[r2SCAN+SOC] Cd₈S₄SeTe₃ (space group Cm, #8) (remark: doubtful: it includes the strain energy of another functional's geometry): formation energy = -0.67 eV/atom
[DFT (PBEsol)] Hf₂FeCu(1 1 0) surface (space group Fm3̄m, #225), 4.5 Å thick layer: surface energy = 1.83 J/m2
[HLE17] Al₂Si₂O₇, (010) surface slab, ≈12-Å-thick layer, indices in the ordered crystal's lattice basis: electron affinity = 3.66 eV
[hybrid DFT (HSE06)] KClF2 (space group R-3m), (11-20) surface, 13.0 Å film: surface energy = 0.15 J/m2
[N12] W₂BC₂ (space group Imm2, #44): formation energy = 0.34 eV/atom
[TM] H₂Cd₂SO₆ (space group C2/c, #15), gallium-for-cadmium substitution, substituted fraction x = 1/8 (remark: doubtful: it includes the strain energy of another functional's geometry): substitution energy = 0.61 eV
[hybrid DFT (HSE06)] HgZn2SeTe2 (space group Pm), Cd substituting for Zn (site 4 of 4), 12.5% Cd: lattice constant a = 7.579 Å, lattice constant b = 4.371 Å, lattice constant c = 10.68 Å, mean distance from the doped site to its 4 nearest neighbours = 2.781 Å, change in volume per atom = 1.657 %
[PET-MAD-S 1.6 (machine-learned potential)] Pd₂Au₈Al (space group C2/m, #12): bulk modulus = 123 GPa
[DFT (r2SCAN)] MnPdGa2 (space group P4/mmm), (110) surface, 3.9 Å film (remark: doubtful: it includes the strain energy of another functional's geometry): surface energy = 1.04 J/m2
[DFT (r2SCAN)] CdS(0 0 1) surface (space group P4₂/mnm, #136), 10.4 Å thick layer: electron affinity = 4.15 eV; vs observed: CdS (P63mc): electron affinity 4.5 eV
[hybrid DFT (HSE06)] BaSrAgBi(1 1 0) surface (space group F4̄3m, #216), 5.7 Å thick layer: surface energy = 0.44 J/m2
[DFT (PBEsol)] Zr₃Pt₂AuAl₃ (space group P6̄2m, #189): density of states within about 0.2 eV of the Fermi level = 0.513 states/eV per atom, shear modulus (Hill average) = 62.82 GPa, Young's modulus (Hill average) = 166.4 GPa, elastic constant C11 = 231.6 GPa, elastic constant C12 = 98.40 GPa, elastic constant C13 = 139.4 GPa
[vdW-DF-cx] Sc₃PdGa₂, (101) surface slab, t_film ≈ 9 Å, surface ∥ parent {310}_cubic, outermost Ga → Pb: work function = 3.13 eV
[DFT (PBEsol)] ZnCr₂SnO₆ (space group R3, #146), neutral chromium on the tin site, 40-atom simulation cell: net spin moment of the cell = 26 μB, largest spin moment on one atom = 2.508 μB
[hybrid DFT (HSE06)] YPdZnGe2 (space group I-4m2): density of states within about 0.4 eV of the Fermi level = 0.177 states/eV per atom
[HISS] Ta₂Sn₄Pt₂PSe₁₅ (space group P3m1, #156), far configuration (remark: doubtful: it includes the strain energy of another functional's geometry): interaction energy of the pair (negative for attraction) = 0.254 eV